{"formula": "gaseous Hf(NMe2)(OH)", "case": "name: (dimethylamido)(hydroxo)hafnium", "xc": "ωB97M-V//ωB97X-D3(BJ)", "remark": "not checked against measurements", "vertical ionization energy [eV]": 6.49, "adiabatic ionization energy [eV]": 6.17, "adiabatic electron affinity [eV]": 0.05, "anion vertical detachment energy [eV]": 0.28}
{"formula": "gaseous IrCp(thf)", "case": "name: (cyclopentadienyl)(tetrahydrofuran)iridium", "xc": "ωB97M-V//ωB97X-D3(BJ)", "remark": "not checked against measurements; a ground state's spin is unsure", "vertical ionization energy [eV]": 5.50, "adiabatic ionization energy [eV]": 5.30, "adiabatic electron affinity (the anion is in loosely held pieces) [eV]": 0.21, "anion vertical detachment energy (the anion is in loosely held pieces) [eV]": 1.32}
{"formula": "gaseous GeHMe2Cl", "case": "name: chlorodimethylgermane", "xc": "PBE0-D3(BJ)//ωB97X-D3(BJ)", "remark": "not checked against measurements", "vertical ionization energy [eV]": 10.24, "adiabatic ionization energy [eV]": 9.70}
{"formula": "gaseous PClBr2", "case": "name: dibromochlorophosphine", "xc": "PBE0-D3(BJ)//ωB97X-D3(BJ)", "vertical ionization energy [eV]": 9.85}
{"formula": "gaseous SnMe3(OH)", "case": "name: hydroxotrimethyltin", "xc": "CCSD(T)//ωB97X-D3(BJ)", "remark": "not checked against measurements", "vertical ionization energy [eV]": 9.74, "adiabatic ionization energy [eV]": 8.91}
{"formula": "gaseous GaCl2(Me-amd)", "case": "name: dichloro(N,N'-dimethylacetamidinato)gallium", "xc": "ωB97M-V//ωB97X-D3(BJ)", "remark": "not checked against measurements", "vertical ionization energy [eV]": 8.58, "adiabatic ionization energy [eV]": 8.23, "adiabatic electron affinity (the anion is rearranged) [eV]": 0.40, "anion vertical detachment energy (the anion is rearranged) [eV]": 3.05}
{"formula": "gaseous TeF4", "case": "name: tellurium tetrafluoride", "xc": "r²SCAN-D4//ωB97X-D3(BJ)", "remark": "not checked against measurements", "vertical ionization energy [eV]": 12.35, "adiabatic ionization energy [eV]": 11.94, "vertical electron affinity [eV]": 0.85, "anion vertical detachment energy [eV]": 3.98}
{"formula": "gaseous SbCl", "case": "name: antimony monochloride", "xc": "ωB97M-V//ωB97X-D3(BJ)", "remark": "not checked against measurements", "vertical ionization energy [eV]": 8.43, "adiabatic ionization energy [eV]": 8.35, "vertical electron affinity [eV]": 1.42, "adiabatic electron affinity [eV]": 1.56, "anion vertical detachment energy [eV]": 1.63}
{"formula": "gaseous Pd(CO)3", "case": "name: tricarbonylpalladium", "xc": "B2GP-PLYP-D3(BJ)//ωB97X-D3(BJ)", "remark": "not checked against measurements", "vertical ionization energy [eV]": 9.38, "adiabatic ionization energy [eV]": 8.56, "vertical electron affinity [eV]": 0.66, "adiabatic electron affinity [eV]": 0.87, "anion vertical detachment energy [eV]": 0.93}
{"formula": "gaseous CHFBr2", "case": "name: dibromofluoromethane", "xc": "CCSD(T)//ωB97X-D3(BJ)", "vertical ionization energy [eV]": 10.78}
{"formula": "gaseous Si(nPr)Cl2", "case": "name: dichloro(propyl)silicon", "xc": "B2GP-PLYP-D3(BJ)//ωB97X-D3(BJ)", "remark": "not checked against measurements", "vertical ionization energy [eV]": 8.17, "adiabatic ionization energy [eV]": 7.00, "vertical electron affinity [eV]": 1.22, "anion vertical detachment energy [eV]": 2.85}
{"formula": "gaseous GeH3(SMe)", "case": "name: (methanethiolato)germane", "xc": "ωB97M-V//ωB97X-D3(BJ)", "remark": "not checked against measurements", "vertical ionization energy [eV]": 8.98, "adiabatic ionization energy [eV]": 8.71}
{"formula": "gaseous Ru(CO)4", "case": "name: tetracarbonylruthenium", "xc": "PBE0-D3(BJ)//ωB97X-D3(BJ)", "remark": "not checked against measurements", "vertical ionization energy [eV]": 8.32, "adiabatic ionization energy [eV]": 7.47, "vertical electron affinity [eV]": 1.49, "adiabatic electron affinity [eV]": 1.93, "anion vertical detachment energy [eV]": 2.38}
{"formula": "gaseous BCl2(OPh)", "case": "name: dichloro(phenoxy)borane", "xc": "PBE0-D3(BJ)//ωB97X-D3(BJ)", "remark": "not checked against measurements", "vertical ionization energy [eV]": 9.16, "adiabatic ionization energy [eV]": 8.68, "adiabatic electron affinity [eV]": 0.24, "anion vertical detachment energy [eV]": 1.74}
{"formula": "gaseous AlH2(NH3)", "case": "name: amminedihydridoaluminium", "xc": "CCSD(T)//ωB97X-D3(BJ)", "remark": "not checked against measurements", "vertical ionization energy [eV]": 6.40, "adiabatic ionization energy [eV]": 5.52, "adiabatic electron affinity (the anion is in loosely held pieces) [eV]": 0.34, "anion vertical detachment energy (the anion is in loosely held pieces) [eV]": 1.57}
{"formula": "gaseous GaMe(iBu)", "case": "name: isobutyl(methyl)gallium", "xc": "B2GP-PLYP-D3(BJ)//ωB97X-D3(BJ)", "remark": "not checked against measurements", "vertical ionization energy [eV]": 6.69, "adiabatic ionization energy [eV]": 5.60, "vertical electron affinity [eV]": 0.53, "adiabatic electron affinity [eV]": 1.01, "anion vertical detachment energy [eV]": 1.32}